Calculated properties

We ran HSE on interstitial Os in diamond cubic Si in Fd-3m (charge +1, spin 1/2, about D2d symmetry, nucleus: Si with 4 Si at 2.35 to 2.36 Å, 4.5 Å from the atom with the most spin, mean of 8 alike) (remark: sensitive to the k-mesh; the isotropic part lacks core polarization) and found that its Si-29 contact hyperfine constant is -4.73 MHz and its b(²⁹Si) (A∥ = a + 2b) is -0.36 MHz.